With r²SCAN, we obtain for an O atom (bonded to 1 In and 2 Ga; 2.42 Å from the defect) at an O vacancy (charge 0; the missing O was bonded to 3 In and 1 Ga; nearest metals In at 1.5 Å, In at 2.1 Å, Ga at 2.5 Å, In at 2.8 Å and Ga at 3.5 Å) in InGaZnO4 in the amorphous state (remark: such values missed their lab check; a learned potential made the glass) a ¹⁷O NMR quadrupolar coupling parameter C_Q of -3.71 MHz and an asymmetry parameter η of the electric field gradient tensor of 0.79.